Simulation summary

| crystal | symmetry | system | functional | remark | result |
|---|---|---|---|---|---|
| BiAlO$_{3}$ | R$\bar{3}$c, rhombohedral | at 2 GPa | LDA (VWN) | - | theoretical electronic band gap 2.49 eV |
| NiAuSn$_{6}$Bi$_{2}$ | C2, monoclinic | -2.25% biaxial strain in the (010) plane | GGA-PBEsol | - | cell volume per atom 24.1 Å^3/atom |
| GeBiGa$_{3}$Te$_{7}$ | P3m1, trigonal | - | MACE-MPA-0 (machine-learned potential) | doubtful: it includes the strain energy of another functional's geometry | enthalpy of formation -0.19 eV/atom |
| Zn2SnGeO6 | R3 | - | GGA-PBEsol | - | CBM effective mass 0.20 m_e |
| RbAg2SbTe4 | I-42m | - | PET-OMAD-S (machine-learned potential) | - | cell volume per atom 34.5 Å^3/atom |
| In2TeSe | P-6m2 | +3% biaxial strain in the (0001) plane | HSE | - | theoretical E$_{g}$^dir 0.158 eV |
| Li2PdIn | F-43m | - | GGA-PBE | - | N(E$_{F}$) 0.384 states/eV per atom; average electron speed at the Fermi level 8.695 10⁵ m/s |
| CoAgZn$_{2}$ | P4/mmm, tetragonal | -0.5% biaxial strain in the (001) plane | GGA-PBE | - | lattice parameter a 2.850 Å; c-axis length 6.876 Å; crystallographic density D$_{x}$ 8.847 g/cm^3; average nearest-neighbour interatomic distance 2.575 Å; minimum distance from Zn to its nearest neighbors 2.494 Å; longest Zn bond length in the first coordination shell 2.938 Å |